Ga6NP5 in P3m1, neutral P vacancy (site 3 of 5), 48-atom cell, from the pure elements | PBEsol+D3(BJ) (remark: doubtful: it includes the strain energy of another functional's geometry) | E$_{f}$: 3.03 eV
Ba2SrCaS4 in Cmmm | GAM | V/N: 30.3 A^3/atom
Ta$_{3}$Al$_{2}$C in P4$_{1}$32, point defect $\mathrm{Rh_{Ta}}$, 1 in 12 | hybrid DFT (HSE06) | calculated E$_{LUMO}$ − E$_{HOMO}$: 0.000 eV
LaZn$_{2}$GaAl, film with its surfaces parallel to the (100) planes, about 10 Å thick ({100} on the underlying tetragonal axes), with Pb for the outermost Al | DFT (PBEsol) | E$_{vac}$ − E$_{F}$: 3.89 eV
TlSe-type InGaSe2 in I4/mcm | DFT (LDA) | V/N: 24.1 A^3/atom
La$_{3}$BiS$_{2}$ in P-3m1, (11-20) facet, 6.4 Å film | r2SCAN+SOC (remark: doubtful: it includes the strain energy of another functional's geometry) | specific surface energy: 0.94 J/m²
silver gallium ditelluride (AgGaTe$_{2}$) in P2$_{1}$/c, (100) facet, 7.6 Å film | BEEF-vdW | VBM depth below vacuum: 5.19 eV
CoPd4Pt4 in Cm | OFR2 | DOS near E$_{F}$ (about ±0.4 eV): 1.201 states/eV per atom | electron spin polarization in an energy window around E$_{F}$: -15.80 % | largest on-site spin moment: 2.170 μB
Ca3ZnAl3Sn2 in P-62m, (10-10) surface, 18.8 Å film | DFT (PBEsol) | specific surface energy: 0.86 J/m²
zinc fluorotitanate (ZnTiF$_{6}$) in P-31c, point defect $\mathrm{Al_{Ti}}$, 1 in 6 | DFT (PBEsol) | net spin magnetisation per cell: 1 μB | largest on-site spin moment: 0.083 μB
Pd$_{2}$Ni in Immm, (010) facet, 9.2 Å film | DFT (r2SCAN) | calculated E$_{gap}$: 0.00 eV
Zr$_{2}$TiC$_{3}$ in I4/mmm, point defect $\mathrm{W_{Ti}}$, 1 in 5 | DFT (r2SCAN) | length of lattice vector a: 3.258 Å | c: 13.73 Å | average distance from the dopant site to its 6 nearest neighbors: 2.234 Å | relative change in volume per atom: -0.368 %